| Compound | Space group | Functional | Highest polar LO phonon frequency [1/cm] |
|---|---|---|---|
| Bi3FeO7 | P21 | r²SCAN+U and PBEsol+U | 640 |